Computed values

| formula | space group | system | functional | remark | result | experimental value |
|---|---|---|---|---|---|---|
| Cu2CdGeS4 | I-42m | - | PBEsol | - | bulk elastic modulus 81 GPa | - |
| Hf5VC2N4 | P3m1 | C(i) (q = 0), 48-atom supercell | PBEsol | - | electronic DOS in a window of about ±0.4 eV centered on the Fermi energy 0.315 states/eV per atom | - |
| Pb2ScTaO6 | Pmm2 | Cl substituting for O (site 3 of 5), 16.7% Cl | LDA | doubtful: the moment doesn't fit the electron count, so bands are partly filled on this k-mesh | net spin magnetic moment per cell 0.537 Bohr magnetons; maximum spin magnetic moment on a single atom 0.064 Bohr magnetons | - |
| ZrSSe | P2/m | 2D slab, 4 ML | r2SCAN+rVV10 | - | mh* (harmonic average over directions) 0.216 m_0 | - |
| IrIn5 | I4/mcm | (100) face, 3.5 Å slab | PBEsol | - | E_surf 0.79 J/m² | - |
| MgNiN | P4/mmm | - | PBEsol | - | longitudinal sound velocity vl (polycrystalline) 7.064 km/s; polycrystalline transverse sound velocity 3.930 km/s; elastic-constant Debye temperature TD 579.0 K | - |
| In5AlP4Sb2 | P1 | As substituting for P (site 2 of 4), 1 in 8 | PBEsol | - | ΔE_sub 0.03 eV | - |
| Pb4Sn2Te3Se3 | C2/m | - | PET-OMAD-S (machine-learned potential) | - | formation energy -0.41 eV per atom | - |
| Fe3As | Pm-3n | V(Fe) (q = 0), 32-atom supercell | N12 | - | electronic DOS in a window of about ±0.4 eV centered on the Fermi energy 0.779 states/eV per atom; spin polarization near EF -37.60 %; net spin magnetic moment per cell 53.34 Bohr magnetons; maximum spin magnetic moment on a single atom 2.448 Bohr magnetons | - |
| LaAu4Ga3 | P4/mmm | - | PBEsol | - | electronic DOS in a window of about ±0.4 eV centered on the Fermi energy 0.437 states/eV per atom | - |
| Au2SnBi | P-6m2 | Pb(Bi), 1 in every 8 substituted | r2SCAN | - | electronic DOS in a window of about ±0.4 eV centered on the Fermi energy 0.399 states/eV per atom | - |
| YAgSnTe3 | P21/m | V(Ag) (q = 0), 24-site supercell, all Δμ = 0 relative to the elemental phases | SOGGA11 | doubtful: it includes the strain energy of another functional's geometry | energy of formation 1.25 eV | - |
| TiPt4S10 | P-3m1 | neutral S vacancy (site 4 of 5), 45-atom cell, from the pure elements | PET-OMat-S+D3(BJ) (machine-learned potential) | - | energy of formation 2.04 eV | - |
| Ca2TiO4 | Fddd | V(O) (q = 0), 28-site supercell, all Δμ = 0 relative to the elemental phases | HSE06 | doubtful: it includes the strain energy of another functional's geometry | energy of formation 6.04 eV | - |
| La3Ru | Pnma | Au substituting for Ru, 1 in 8 | PBEsol | - | ΔE_sub -0.85 eV | - |
| BaSrPdAl | R3m | (11-20) face, 11.0 Å slab | HSE03 | - | calculated VBM–CBM gap 0.00 eV | - |
| NbN | I41md | - | PBEsol | - | formation energy -1.35 eV per atom | NbN (hexagonal): formation enthalpy -56.8 kcal/mol |
| Zr8C3N2 | C2/m | (110) face, 11.1 Å slab | HSE06 | - | electronic DOS in a window of about ±0.2 eV centered on the Fermi energy 0.478 states/eV per atom | - |
| WFe4Al | F-43m | Al(W) (q = 0), 24-atom supercell | WC | - | electronic DOS in a window of about ±0.4 eV centered on the Fermi energy 0.806 states/eV per atom; spin polarization near EF -4.90 %; net spin magnetic moment per cell 27.9 Bohr magnetons; maximum spin magnetic moment on a single atom 1.859 Bohr magnetons | - |
| YScPt2 | Fm-3m | (110) face, 7.1 Å slab | optB88-vdW | doubtful: it includes the strain energy of another functional's geometry | E_surf 1.28 J/m² | - |
| Ba2SiSSe3 | P21/m | - | HSE06 | - | calculated largest eigenvalue gap in the neighborhood of the Fermi level 3.365 eV; calculated highest occupied to lowest unoccupied eigenvalue gap 3.365 eV | - |
| Ca3Al2P4 | C2/c | - | r2SCAN+rVV10 | - | calculated largest eigenvalue gap in the neighborhood of the Fermi level 1.498 eV; calculated highest occupied to lowest unoccupied eigenvalue gap 1.498 eV | - |
| Sc3Ir2Ga4 | - | (001)-oriented film, ≈14-Å-thick layer with the outermost Ga substituted by Pb, indices in the ordered crystal's lattice basis | rev-vdW-DF2 | - | electronic DOS in a window of about ±0.2 eV centered on the Fermi energy 0.421 states/eV per atom | - |
| Zr4Sb2AsP | P-3m1 | (11-20) surface, 9.6 Å film | PBEsol | - | E_surf 1.68 J/m² | - |
| Ir3Pt | P4/mmm | - | r2SCAN | - | lattice constant a 2.729 Å; c-axis lattice parameter 7.771 Å | - |
| Cd6Te5Se | Cm | - | PBEsol | - | formation energy -0.40 eV per atom | - |
| CdHg3Sn2Si2P8 | C2 | - | PET-MAD-S 1.6 (machine-learned potential) | - | bulk elastic modulus 68 GPa | - |
| MgHg3Zn2S6 | Cm | neutral S vacancy (next to 3 Hg and 1 Zn), 36-atom cell | HSE06 | - | average nearest-neighbor outward relaxation at the defect site -0.244 Å; largest displacement magnitude among host-lattice atoms 0.714 Å | - |
| scheelite-type BaWO4 | - | Gd(W), 1 in every 4 substituted | r2SCAN | - | net spin magnetic moment per cell 4 Bohr magnetons; maximum spin magnetic moment on a single atom 6.747 Bohr magnetons | - |
| Ti4ZnGa11 | P4mm | - | HSE06 | - | bulk elastic modulus 111 GPa | - |
| Ba2Au5Sb2As | P-4m2 | - | MS0 | doubtful: it includes the strain energy of another functional's geometry | energy relative to the composition-weighted average of Ba2Au5As3 and Ba2Au5Sb3 in their P-4m2 forms -41.74 meV per atom | - |
| InGa4Bi | P6/mmm | (11-20) surface, 7.1 Å film | PBEsol+D3 | doubtful: it includes the strain energy of another functional's geometry | E_surf 0.65 J/m² | - |